DFT results

Crystal; Symmetry; Theory; Result
PtVTa₂; P4₂/mmc, tetragonal; r2SCAN; "electrons per atom (filled shells, Ta 5d) 4.1; band centre from the Fermi level (filled shells, Ta 5d) -2.65 eV; electrons per atom (filled shells, V 3d) 3.8; band centre from the Fermi level (filled shells, V 3d) -1.52 eV; electrons per atom (filled shells, Pt 5d) 8.7; band centre from the Fermi level (filled shells, Pt 5d) -4.57 eV"
C5H4N4S; Ibam; r²SCAN+rVV10; "electrons per atom (filled shells, S 3p) 4.4; band centre from the valence band top (filled shells, S 3p) -1.25 eV"
Cu₈Ge₃; C2/m, monoclinic; r2SCAN; "electrons per atom (filled shells, Cu 3d) 9.7; band centre from the Fermi level (filled shells, Cu 3d) -3.53 eV; electrons per atom (filled shells, Ge 4s) 1.6; band centre from the Fermi level (filled shells, Ge 4s) -9.09 eV; electrons per atom (filled shells, Ge 4p) 3.4; band centre from the Fermi level (filled shells, Ge 4p) -4.41 eV"
MoCoPoO₆; P2₁2₁2, orthorhombic; r²SCAN+U+rVV10; "electrons per atom (filled shells, Co 3d) 7.2; band centre from the valence band top (filled shells, Co 3d) -2.44 eV; electrons per atom (filled shells, Mo 4d) 3.4; band centre from the valence band top (filled shells, Mo 4d) -5.04 eV; electrons per atom (filled shells, Po 6p) 1.7; band centre from the valence band top (filled shells, Po 6p) -4.80 eV"
BNH₂Br₂; Cmc2₁, orthorhombic; r²SCAN+rVV10; "electrons per atom (filled shells, Br 4p) 5.2; band centre from the valence band top (filled shells, Br 4p) -1.58 eV"
NiCu14Au; Amm2; r2SCAN; "electrons per atom (filled shells, Ni 3d) 9.0; band centre from the Fermi level (filled shells, Ni 3d) -1.32 eV; electrons per atom (filled shells, Cu 3d) 9.8; band centre from the Fermi level (filled shells, Cu 3d) -2.90 eV; electrons per atom (filled shells, Au 5d) 9.7; band centre from the Fermi level (filled shells, Au 5d) -5.47 eV"
SnRhCoSc; F4̄3m, cubic; r2SCAN; "electrons per atom (filled shells, Sn 5s) 1.3; band centre from the Fermi level (filled shells, Sn 5s) -8.57 eV; electrons per atom (filled shells, Sn 5p) 3.1; band centre from the Fermi level (filled shells, Sn 5p) -3.70 eV"
GaNiCoTa; F4̄3m, cubic; r2SCAN; "electrons per atom (filled shells, Ga 4s) 1.1; band centre from the Fermi level (filled shells, Ga 4s) -8.28 eV; electrons per atom (filled shells, Ga 4p) 2.7; band centre from the Fermi level (filled shells, Ga 4p) -4.23 eV"